DFT results

Calculations on the recoil ejection of F from the surface of initially bare monoclinic HfO2(-111), then modified (added HF: 0.8 per nm²) (kick along the outward normal to the F atom, which has 2 F-Hf bonds to the surface and lies 0.81 Å below the highest atom, 1.31 nm² cell at 0 K) with r²SCAN yield an average F-Hf bond length to the surface before the kick of 2.15 angstrom, a Bader charge on the kicked F atom before the kick of -0.76 e and an avg. Bader charge (bonded Hf neighbors, pre-kick) of 2.67 e.